Relaxed structures from a DFT study of Cu on In's site at the perfect screw dislocation in InP (F-43m)

They can include metastable forms and reference structures, such as a clean host or a free molecule. Learned potentials proposed many of the starting structures, and made any amorphous part.

The defect in the dipole's cell (CuIn287P288), relaxed in r2SCAN:
576
Lattice="22.1075 -20.4519 2.0873 21.4886 20.4519 -2.0897 0 0 16.707" pbc="T T T"
In 31.321 10.633 -1.028
P 14.399 9.722 -0.792
P 28.897 9.835 -0.804
In 14.391 7.166 -0.701
P 26.496 6.41 -0.618
P 21.648 9.803 -0.574
In 16.806 10.591 -0.637
In 24.062 10.663 -0.62
P 16.805 13.148 -0.603
In 26.463 14.102 -0.643
P 19.25 6.375 -0.543
In 21.657 7.246 -0.527
P 24.054 13.224 -0.545
In 19.209 14.021 -0.513
In 19.279 3.822 -0.38
P 19.188 16.575 -0.35
In 21.587 17.457 -0.328
In 17.102 0.406 -0.039
In 42.375 0.417 0.025
In 24.247 0.47 0.036
P 21.499 20.004 -0.027
P 28.88 -0.244 0.125
In 6.023 0.498 0.108
In 31.284 0.551 0.141
P 26.763 -3.743 0.441
In 14.7 -3.075 0.417
P 5.917 3.038 0.418
In 37.411 3.75 0.444
In 29.153 -2.8 0.58
P 35.009 2.831 0.621
P 12.348 -4.05 0.74
In 8.325 3.854 0.681
In 12.285 -6.568 0.819
P 8.327 6.422 0.787
P 31.626 -7.2 0.864
In 32.534 7.191 0.91
P 10.746 9.785 1.023
P 32.54 9.761 1.023
In 10.745 7.219 1.135
P 9.838 -7.258 1.181
In 34.025 -6.36 1.241
P 30.094 6.426 1.23
P 33.984 -3.768 1.345
In 30.058 3.873 1.283
In 13.171 10.591 1.253
In 27.693 10.686 1.316
P 13.228 2.891 1.384
P 15.614 6.338 1.424
P 27.696 13.252 1.409
P 11.151 -0.615 1.524
P 27.72 2.76 1.541
In 18.024 7.201 1.53
In 25.287 7.255 1.477
P 18.018 9.76 1.467
P 25.283 9.817 1.456
In 20.427 10.63 1.517
In 15.581 14.003 1.469
P 4.945 -3.79 1.641
In 36.426 -3.028 1.636
In 7.343 -2.879 1.563
In 15.627 3.779 1.587
P 22.871 6.404 1.567
P 20.418 13.186 1.574
In 22.826 14.054 1.563
P 20.489 2.965 1.739
In 22.891 3.847 1.723
P 22.794 16.609 1.742
P 36.243 -0.483 1.978
In 13.46 0.382 2.008
Cu 27.718 0.465 1.97
P 18.2 -0.468 2.118
P 25.555 -0.271 2.136
In 20.593 0.419 2.067
In 38.683 0.385 2.088
In 2.386 0.456 2.082
P 7.239 -0.357 2.174
P 20.808 -17.486 2.403
In 23.208 -16.596 2.413
P 23.146 -3.787 2.404
In 18.282 -3.017 2.392
P 15.882 -3.897 2.531
In 25.545 -2.829 2.478
P 38.646 2.924 2.5
In 4.718 3.88 2.524
P 23.182 -14.04 2.566
In 18.331 -13.255 2.605
In 25.588 -13.168 2.648
In 20.742 -9.808 2.617
P 20.744 -7.246 2.564
In 23.153 -6.349 2.576
P 15.919 -14.136 2.707
P 18.333 -10.693 2.669
P 25.589 -10.605 2.677
P 28.003 -7.164 2.733
In 15.89 -6.454 2.668
P 30.461 -3.746 2.723
In 11.037 -3.023 2.7
In 27.995 -9.725 2.821
P 9.551 3.127 2.842
In 33.751 3.748 2.813
In 13.476 -9.872 2.884
P 13.484 -7.315 2.922
In 30.425 -6.317 2.916
P 33.771 6.32 2.943
In 31.192 0.54 3.098
In 9.486 0.591 3.091
In 31.324 10.649 3.147
P 35.283 -7.304 3.304
In 8.626 -6.34 3.314
P 11.981 6.351 3.276
P 31.314 3.081 3.351
In 11.987 3.778 3.397
In 28.901 7.251 3.36
P 14.38 9.763 3.388
P 28.904 9.817 3.377
P 8.663 -3.764 3.515
In 32.825 -2.997 3.536
P 26.512 6.335 3.524
In 14.392 7.199 3.479
In 16.796 10.606 3.54
In 26.46 14.089 3.527
In 26.531 3.74 3.622
P 19.24 6.356 3.635
In 21.648 7.232 3.648
P 21.645 9.79 3.603
In 24.058 10.65 3.556
P 16.788 13.166 3.572
P 24.053 13.21 3.629
P 37.679 -3.894 3.695
P 16.85 2.918 3.725
In 19.198 14.032 3.666
In 3.704 -2.954 3.776
In 40.078 -3.018 3.834
P 28.877 -0.399 3.842
P 24.1 2.986 3.824
In 19.259 3.798 3.8
P 19.168 16.588 3.832
In 21.57 17.468 3.855
P 39.996 -0.468 4.107
In 16.896 0.381 4.144
In 24.176 0.432 4.124
P 3.536 -0.418 4.162
P 21.796 -0.447 4.17
In 35.215 0.378 4.218
In 42.389 0.418 4.16
In 5.908 0.456 4.249
P 21.464 20.015 4.16
P 14.456 -0.488 4.255
P 24.425 -17.45 4.482
In 19.568 -16.65 4.513
P 19.497 -3.875 4.488
In 21.896 -2.99 4.465
In 19.519 -6.427 4.648
P 26.749 -3.768 4.595
In 14.632 -3.035 4.592
P 5.942 3.02 4.597
In 37.412 3.774 4.637
P 19.551 -14.091 4.677
P 26.801 -14.016 4.742
In 21.958 -13.208 4.66
P 21.955 -10.648 4.708
P 17.114 -7.305 4.74
P 24.361 -7.209 4.682
In 29.146 -2.843 4.675
P 32.894 -0.595 4.717
In 14.7 -13.293 4.83
In 17.114 -9.862 4.77
In 24.364 -9.769 4.751
In 26.769 -6.326 4.787
P 35.01 2.889 4.832
In 29.208 -13.162 4.93
P 14.708 -10.737 4.926
P 29.206 -10.606 4.925
P 12.192 -3.784 4.89
In 8.324 3.968 4.904
P 31.634 -7.242 5.046
In 12.227 -6.38 4.988
P 8.313 6.501 4.979
In 32.539 7.2 5.079
In 31.627 -9.801 5.159
P 10.748 9.797 5.207
P 32.544 9.767 5.192
In 10.751 7.234 5.312
P 9.829 -7.232 5.36
In 34.081 -6.557 5.406
P 30.125 6.394 5.422
P 34.143 -4.039 5.485
In 30.117 3.824 5.518
In 13.17 10.598 5.471
In 27.683 10.68 5.483
P 13.211 2.83 5.597
P 15.606 6.316 5.594
In 25.296 7.212 5.626
P 18.015 9.755 5.636
P 25.284 9.784 5.617
P 27.678 13.239 5.586
In 7.366 -2.927 5.714
P 22.873 6.394 5.738
In 18.016 7.194 5.704
In 20.426 10.628 5.689
P 20.422 13.188 5.743
In 15.579 13.994 5.665
In 22.832 14.059 5.734
P 4.953 -3.807 5.81
In 36.494 -3.073 5.81
P 27.718 2.985 5.768
In 15.612 3.75 5.774
P 20.494 2.963 5.913
In 22.896 3.841 5.898
P 22.808 16.617 5.908
In 27.805 0.433 6.02
In 9.462 0.553 6.045
P 18.195 -0.48 6.217
P 36.552 -0.531 6.164
In 20.579 0.417 6.212
P 7.122 -0.418 6.301
P 25.395 -0.402 6.251
In 38.888 0.4 6.26
In 2.369 0.455 6.294
In 13.356 0.346 6.442
In 18.268 -3.024 6.549
P 20.803 -17.489 6.572
In 23.202 -16.604 6.582
P 23.112 -3.828 6.587
In 25.515 -2.936 6.643
P 23.181 -14.048 6.739
P 20.73 -7.26 6.747
P 15.871 -3.91 6.662
P 38.678 2.927 6.668
In 4.712 3.879 6.675
In 18.33 -13.25 6.783
In 25.587 -13.171 6.824
In 20.736 -9.817 6.798
In 15.887 -6.465 6.826
In 23.138 -6.381 6.756
P 15.921 -14.119 6.898
P 18.328 -10.691 6.853
P 25.581 -10.614 6.851
P 27.987 -7.197 6.901
P 30.413 -3.79 6.857
In 13.476 -9.871 7.018
In 27.993 -9.755 6.992
P 13.475 -7.313 7.017
P 32.946 -0.618 6.98
P 9.54 2.99 6.973
In 33.732 3.774 7.023
In 30.401 -6.348 7.076
In 11.042 -3.131 7.132
P 33.764 6.342 7.127
In 31.321 10.635 7.324
In 8.605 -6.363 7.503
In 32.841 -3.133 7.456
P 11.964 6.347 7.451
In 28.898 7.281 7.512
P 28.897 9.834 7.546
P 35.273 -7.298 7.562
P 11.151 -0.614 7.616
P 31.335 2.981 7.593
In 11.938 3.779 7.55
P 14.396 9.722 7.563
P 8.613 -3.802 7.727
P 26.501 6.398 7.725
In 14.39 7.166 7.654
In 16.804 10.591 7.718
In 24.069 10.651 7.718
In 26.464 14.098 7.707
P 19.253 6.374 7.81
In 21.663 7.241 7.824
P 21.652 9.799 7.776
P 16.802 13.148 7.751
P 24.057 13.215 7.801
In 19.207 14.022 7.841
P 37.67 -3.905 7.918
In 3.721 -2.94 7.943
P 16.885 2.933 7.906
In 26.516 3.836 7.87
In 40.067 -3.023 8.031
P 24.106 2.994 8.005
In 19.282 3.822 7.975
P 19.187 16.576 8.005
In 21.587 17.458 8.026
In 35.15 0.343 8.139
P 28.903 -0.415 8.25
P 3.623 -0.4 8.336
P 21.771 -0.436 8.342
In 17.104 0.405 8.319
In 24.167 0.448 8.304
P 21.498 20.005 8.325
P 14.772 -0.533 8.408
P 39.99 -0.478 8.362
In 42.374 0.417 8.374
In 6.023 0.499 8.461
In 31.242 0.546 8.528
In 21.877 -2.983 8.64
P 24.417 -17.447 8.659
In 19.586 -16.634 8.69
P 19.475 -3.865 8.661
In 21.966 -13.208 8.834
In 19.505 -6.421 8.825
P 26.749 -3.796 8.776
In 14.7 -3.075 8.771
P 5.916 3.039 8.772
In 37.41 3.749 8.796
P 19.56 -14.082 8.852
P 26.803 -14.014 8.919
P 21.958 -10.652 8.884
In 17.103 -9.852 8.95
In 24.366 -9.777 8.93
P 17.097 -7.292 8.92
P 24.359 -7.222 8.861
In 29.161 -2.913 8.866
In 14.692 -13.264 9.012
In 26.768 -6.349 8.962
P 35.01 2.828 8.975
In 8.324 3.856 9.036
In 29.204 -13.139 9.14
P 14.686 -10.698 9.103
P 29.21 -10.584 9.115
P 12.348 -4.049 9.094
P 8.325 6.425 9.143
P 31.627 -7.208 9.224
In 12.285 -6.568 9.172
In 31.636 -9.777 9.343
In 32.555 7.226 9.266
P 10.741 9.793 9.386
P 32.552 9.789 9.378
P 9.838 -7.256 9.533
In 10.742 7.224 9.493
In 34.028 -6.371 9.595
P 30.117 6.494 9.592
In 13.17 10.59 9.61
P 33.995 -3.779 9.695
P 13.23 2.892 9.739
In 30.125 3.962 9.661
In 27.696 10.693 9.666
P 15.616 6.338 9.777
In 25.288 7.265 9.818
P 18.021 9.76 9.82
P 25.285 9.825 9.801
P 27.698 13.257 9.76
In 15.579 14.001 9.825
In 7.343 -2.88 9.916
P 11.154 -0.614 9.879
In 15.629 3.779 9.942
P 22.877 6.402 9.919
In 18.027 7.202 9.882
In 20.431 10.629 9.867
P 20.419 13.186 9.925
In 22.83 14.05 9.911
P 4.945 -3.792 9.993
In 36.434 -3.032 9.989
P 27.745 3.013 9.964
P 20.497 2.965 10.094
In 22.898 3.846 10.081
P 22.794 16.607 10.094
P 36.262 -0.485 10.322
In 27.71 0.457 10.334
P 25.339 -0.413 10.441
In 13.463 0.383 10.365
In 20.602 0.422 10.434
In 38.698 0.386 10.436
In 2.386 0.457 10.434
P 18.208 -0.466 10.477
P 7.238 -0.357 10.526
In 18.285 -3.015 10.748
P 20.806 -17.486 10.753
In 23.207 -16.597 10.765
P 23.101 -3.833 10.754
In 25.503 -2.949 10.814
P 38.652 2.925 10.85
P 23.18 -14.042 10.919
P 20.726 -7.264 10.917
In 23.132 -6.385 10.928
P 15.885 -3.893 10.885
In 4.717 3.883 10.878
In 18.327 -13.26 10.958
In 25.587 -13.17 11.001
P 18.325 -10.7 11.022
P 25.587 -10.609 11.031
In 20.734 -9.822 10.97
In 15.894 -6.448 11.022
P 15.917 -14.138 11.06
P 28 -7.169 11.087
P 30.455 -3.741 11.073
In 11.04 -3.021 11.054
In 13.486 -9.858 11.237
In 27.994 -9.729 11.175
P 9.552 3.128 11.195
In 33.788 3.769 11.172
P 13.49 -7.303 11.276
In 30.42 -6.315 11.269
P 33.786 6.339 11.298
In 9.485 0.591 11.443
In 31.271 0.585 11.488
In 31.332 10.668 11.504
P 11.982 6.353 11.629
P 35.281 -7.306 11.663
In 8.629 -6.336 11.666
P 31.353 3.122 11.721
In 28.907 7.291 11.725
P 14.382 9.764 11.743
P 28.91 9.85 11.736
In 11.987 3.78 11.75
In 14.393 7.2 11.833
P 8.665 -3.761 11.868
In 32.835 -3.016 11.88
P 26.499 6.435 11.907
In 16.799 10.606 11.893
In 24.06 10.654 11.906
P 16.79 13.165 11.926
In 26.462 14.092 11.88
In 26.519 3.881 12.035
P 19.244 6.356 11.987
In 21.651 7.234 12
P 21.648 9.792 11.954
P 24.055 13.214 11.98
In 19.2 14.032 12.019
P 37.678 -3.895 12.053
In 3.705 -2.954 12.128
P 16.854 2.919 12.078
In 40.078 -3.017 12.189
P 24.12 3.006 12.184
In 19.263 3.799 12.155
P 19.168 16.588 12.186
In 21.571 17.466 12.207
P 29.031 -0.335 12.448
P 40.002 -0.467 12.461
P 3.535 -0.418 12.514
P 21.826 -0.436 12.534
In 16.909 0.383 12.505
In 42.394 0.42 12.514
In 24.207 0.465 12.533
P 21.464 20.015 12.516
P 14.466 -0.485 12.612
In 35.268 0.385 12.567
In 5.907 0.456 12.602
P 24.425 -17.448 12.835
P 19.504 -3.869 12.844
In 21.903 -2.983 12.828
In 19.573 -16.648 12.866
In 14.638 -3.031 12.948
P 19.553 -14.09 13.031
In 21.96 -13.207 13.014
P 24.359 -7.21 13.036
In 19.522 -6.422 13.004
P 26.74 -3.768 12.953
In 29.138 -2.858 13.029
P 32.959 -0.61 13.041
P 5.942 3.021 12.95
In 37.434 3.781 12.991
P 26.801 -14.012 13.097
P 21.955 -10.648 13.062
In 17.121 -9.855 13.125
In 24.364 -9.77 13.105
P 17.119 -7.299 13.095
In 26.766 -6.326 13.14
In 14.713 -13.282 13.185
P 12.197 -3.777 13.244
P 35.038 2.892 13.184
In 29.207 -13.156 13.286
P 14.716 -10.727 13.28
P 29.203 -10.598 13.284
In 12.233 -6.371 13.343
In 8.324 3.969 13.257
P 8.314 6.503 13.332
P 31.62 -7.214 13.416
In 32.547 7.212 13.432
In 31.62 -9.781 13.52
P 32.55 9.777 13.546
P 10.748 9.802 13.558
P 9.835 -7.217 13.716
In 10.752 7.237 13.664
In 34.078 -6.559 13.764
P 34.136 -4.042 13.846
P 30.131 6.415 13.778
In 13.171 10.6 13.825
In 27.682 10.694 13.844
P 13.211 2.829 13.948
In 30.125 3.847 13.878
P 15.608 6.316 13.947
P 27.679 13.25 13.944
In 25.279 7.257 14.008
P 18.018 9.755 13.989
P 25.277 9.819 13.986
In 20.428 10.629 14.042
In 15.58 13.994 14.019
In 7.367 -2.925 14.067
P 27.714 3.047 14.141
In 15.613 3.75 14.126
P 22.868 6.405 14.095
In 18.018 7.194 14.056
P 20.424 13.188 14.095
In 22.834 14.059 14.087
P 4.955 -3.805 14.163
In 36.491 -3.073 14.167
P 20.498 2.965 14.267
In 22.897 3.852 14.254
P 22.809 16.617 14.261
In 9.461 0.553 14.397
P 36.571 -0.532 14.528
P 18.219 -0.474 14.577
P 25.44 -0.373 14.645
In 20.611 0.421 14.583
In 38.903 0.402 14.619
In 2.37 0.455 14.648
In 27.845 0.526 14.559
P 7.122 -0.417 14.653
In 13.355 0.346 14.794
P 20.806 -17.487 14.926
In 23.205 -16.601 14.937
P 23.125 -3.812 14.946
In 18.277 -3.019 14.907
P 15.879 -3.905 15.017
In 25.527 -2.911 15.01
P 38.689 2.93 15.026
In 4.713 3.881 15.028
P 23.184 -14.043 15.094
In 18.339 -13.243 15.138
P 20.738 -7.251 15.103
In 23.145 -6.367 15.111
In 25.59 -13.164 15.18
P 18.334 -10.685 15.208
P 25.583 -10.605 15.208
In 20.743 -9.809 15.152
In 15.894 -6.46 15.181
P 30.379 -3.721 15.25
P 15.931 -14.113 15.253
P 27.982 -7.174 15.264
P 32.966 -0.617 15.301
P 9.54 2.99 15.324
In 13.482 -9.864 15.372
In 27.993 -9.739 15.351
P 13.48 -7.306 15.372
In 30.385 -6.3 15.448
In 33.75 3.782 15.366
In 11.043 -3.129 15.485
P 33.77 6.346 15.477
In 32.832 -3.124 15.81
P 11.967 6.345 15.8
P 35.273 -7.296 15.918
In 8.607 -6.357 15.86
P 31.358 2.985 15.932
In 11.938 3.778 15.901
In 28.895 7.282 15.872
P 11.15 -0.613 15.968
P 8.614 -3.798 16.083
P 37.668 -3.904 16.274
In 3.722 -2.94 16.296
P 16.883 2.933 16.258
In 26.517 3.85 16.264
In 40.065 -3.022 16.386
P 24.102 3.006 16.356
In 35.157 0.352 16.492
P 39.991 -0.478 16.725
P 3.623 -0.4 16.691
P 21.826 -0.419 16.713
P 14.77 -0.533 16.759
P 24.418 -17.446 17.013
In 19.595 -16.629 17.046
P 19.491 -3.855 17.018
In 21.895 -2.965 17.005
P 19.566 -14.076 17.207
In 21.971 -13.199 17.189
P 21.965 -10.641 17.239
P 24.371 -7.199 17.217
In 19.515 -6.411 17.181
P 26.804 -14.012 17.273
In 17.108 -9.846 17.305
In 24.372 -9.76 17.286
P 17.105 -7.286 17.275
In 26.775 -6.306 17.328
In 14.698 -13.258 17.366
In 29.206 -13.136 17.493
P 14.69 -10.694 17.458
P 29.212 -10.579 17.468
In 31.637 -9.771 17.693
